First-principles data

## In-doped Mo(110) (one substitutional dopant, site 2.1 Å below the surface)
r2SCAN+rVV10 on rescaled rev-vdW-DF2 geometries results
remark: the same calculation in rev-vdW-DF2 missed its lab check on pure metals
substitutional impurity formation energy (μ_In set by gaseous InH3 minus 3/2 H2, μ_Mo by bulk solid Mo): -0.98 eV
segregation energy relative to the equivalent site 4.4 Å below the surface (negative if this site is favored): 0.21 eV

## Ag_Ni defect 1.7 Å beneath the Ni/Si-terminated (111) surface of NiSi, lattice parameters b < a < c
BEEF-vdW on rescaled rev-vdW-DF2 geometries results
remark: the same calculation in rev-vdW-DF2 missed its lab check on pure metals; metastable, as the impurity lies lower away from the site
substitution energy of Ag for Ni relative to solid Ag and ferromagnetic bulk Ni: 2.20 eV
segregation energy relative to the equivalent site 4.0 Å below the surface (negative if this site is favored): -0.29 eV

## W in place of one Ti atom 4.0 Å below the Al-terminated Al3Ti(110) surface
RPBE on rescaled rev-vdW-DF2 geometries results
remark: the same calculation in rev-vdW-DF2 missed its lab check on pure metals
E_f(W_Ti) with respect to solid W and Ti: 0.68 eV

## substitutional In atom in the top layer of Nb(110)
rev-vdW-DF2 results
remark: this method missed its lab check on pure metals
substitutional impurity formation energy (μ_In set by gaseous InH3 minus 3/2 H2, μ_Nb by bulk solid Nb): -3.11 eV
segregation energy relative to the equivalent site 4.6 Å below the surface (negative if this site is favored): -0.86 eV

## single S_Al defect 2.8 Å beneath the Al-terminated RuAl(100) surface
r2SCAN+rVV10 on rescaled rev-vdW-DF2 geometries results
remark: the same calculation in rev-vdW-DF2 missed its lab check on pure metals
S-for-Al substitutional energy with μ(S) = E(H2S, gas) − E(H2, gas) and μ(Al) = E(solid Al) per atom: 2.01 eV
segregation energy relative to the equivalent site 5.8 Å below the surface (negative if this site is favored): 0.49 eV

## B in place of one Ta atom 1.3 Å below the Al-terminated Al3Ta(110) surface, B relaxes off the site
rev-vdW-DF2 results
remark: this method missed its lab check on pure metals
substitutional impurity formation energy (μ_B set by gaseous BH3 minus 3/2 H2, μ_Ta by bulk solid Ta): 1.92 eV
segregation energy relative to the equivalent site 4.0 Å below the surface (negative if this site is favored): -0.10 eV

## single Zr_Si defect 1.4 Å beneath the Si-terminated NiSi2(111) surface
RPBE on rescaled rev-vdW-DF2 geometries results
remark: the same calculation in rev-vdW-DF2 missed its lab check on pure metals; a host atom moved far off its site
E_f(Zr_Si) with respect to solid Zr and Si: 0.36 eV
segregation energy relative to the equivalent site 4.6 Å below the surface (negative if this site is favored): 0.23 eV

## single Br_Si defect 0.4 Å beneath the Si-terminated NbSi2(10-12) surface, Br does not stay on-site when relaxed
RPBE on rescaled rev-vdW-DF2 geometries results
remark: the same calculation in rev-vdW-DF2 missed its lab check on pure metals
substitution energy ΔE_sub (Br source: HBr gas minus 0.5 H2, Si sink: solid Si): -0.76 eV
segregation energy relative to the equivalent site 4.1 Å below the surface (negative if this site is favored): -4.25 eV